DFT results

Within RPBE//r2SCAN+rVV10, the reaction C2H5* → H* + C2H4(g) (β-hydride elimination; the group's β H atom goes to a surface P atom that is bonded to its site) at two bonded surface atoms (In-C2H5 and bare P) on otherwise clean InP(111)A-2x2 (surface cell area 1.80 nm²) (remark: not checked against measurements) is found to have a reaction barrier of 1.37 eV and a reverse barrier from the adsorbed products of 0.51 eV.
Within r2SCAN molecular dynamics, one impact of a neutral 50 eV Ar atom on chlorinated monoclinic HfO2(-111) (2.3 terminal Cl nm⁻², 6.9 bridging Cl nm⁻²) (normal incidence, impact parameter 0.48 Å to Cl (1.1 Å above the top) and 1.72 Å to Hf (0.6 Å below the top), slab at 0 K) (remark: one trajectory, not a mean) is found to have a max. Ar depth relative to the highest host atom (positive below, negative above) of -0.88 Å, a r_min(projectile–Cl) over the trajectory of 1.41 Å, a r_min(projectile–Hf) over the trajectory of 2.53 Å, a r_min(projectile–O) over the trajectory of 2.24 Å, a peak recoil kinetic energy of any single O atom in the slab of 3.96 eV and a peak recoil kinetic energy of any single Hf atom in the slab of 6.75 eV.
the reaction Ir(cod)(Cp)* → Ir(Cp)* + cod* on Ir(211) (cod: 1,5-cyclooctadiene) was studied in optB88-vdW//rev-vdW-DF2 (remark: the same calculation in rev-vdW-DF2 missed its lab check; the barrier may be far too high, as the path may not begin at the reactant's lowest pose; only an estimate, as no saddle converged), where its TS energy vs. gas-phase reactant equals 0.75 eV.
the reaction Mo(N(CH3)2)4* → Mo(N(CH3)2)3* + N(CH3)2* on Si-terminated tetragonal MoSi2(112) was studied in harmonic transition-state theory on rev-vdW-DF2 (remark: this method missed its lab check on barriers; the barrier may be far too high, as the path may not begin at the reactant's lowest pose; no saddle, as the path falls straight to the products; further bonds break past the saddle), where its lg(k_fwd/s⁻¹) at 200 °C equals 9.4, its lg(k_fwd/s⁻¹) at 300 °C equals 10.0, its lg(k_fwd/s⁻¹) at 400 °C equals 10.4 and its common logarithm of the rate constant of the back reaction in s⁻¹ per site, at 300 °C and unit coverages equals -12.8.